| Compound | Symmetry | System | Functional | Remark | Result |
|---|---|---|---|---|---|
| K4NaCl5 | I4/m | - | RPBE | - | theoretical largest eigenvalue gap in the neighborhood of the Fermi level 5.560 eV; theoretical electronic gap between occupied and empty levels 5.560 eV |
| M'-type yttrium orthotantalate | - | oxygen-site nitrogen (3-fold site), 1 in 16 | PBEsol | doubtful | largest single-site spin moment (m_max) 0.475 μ_B |
| NbTi2HfN4 | C2/m | - | PET-OMat-S (machine-learned potential) | - | lowest optical phonon frequency at Γ (imaginary shown as negative) 87.70 cm⁻¹ |
| R8 elemental silicon (11-20) surface | - | 7.1 Å film, hydrogen-capped | LDA | - | ionisation energy 4.99 eV |
| Al2SbAs | P-4m2 | - | RPBE | - | volume 27.2 A^3/atom |
| hexagonal close-packed elemental ruthenium (10-10) surface | - | 4.6 Å film | LDA | - | density of electronic states g(E) within roughly 0.2 eV on either side of the Fermi level 1.419 states/eV per atom |
| InBAlAs3 | Imm2 | (100) surface, 7.6 Å film | HSE06 | doubtful: the step to a band edge, which was taken from another method's bands, may not hold here | ionisation energy 4.63 eV |
| NaLaO2 (sodium lanthanum oxide) | I41/amd | - | r2SCAN+rVV10 | doubtful: it includes the strain energy of another functional's geometry | formation energy per atom -2.99 eV atom⁻¹ |
| BiSc2LaO6 | R3 | - | revPBE | doubtful: it includes the strain energy of another functional's geometry | formation energy per atom -2.82 eV atom⁻¹ |
| WSSe | Cm | two-dimensional structure, 2 layers | SevenNet-l3i5+D3(BJ) (machine-learned potential) | - | cleavage energy 0.60 J/m2 |
| FeRh (iron rhodium) | - | (110)-oriented slab, about 10 Å thick | PBE | - | work function 4.82 eV |
| BiSb3Se6 | R3m | - | PET-MAD-S 1.6+D3(BJ) (machine-learned potential) | - | Hill shear modulus 21.75 GPa; Hill-averaged Young's modulus 54.72 GPa; second-order elastic constant C11 77.94 GPa; second-order elastic constant C12 22.87 GPa; second-order elastic constant C13 23.96 GPa; second-order elastic constant C33 48.89 GPa |